First-principles data

C14H16N6NiO4S2 [No. 2]
functional: r²SCAN+rVV10
CBM effective mass: 4.10 m_e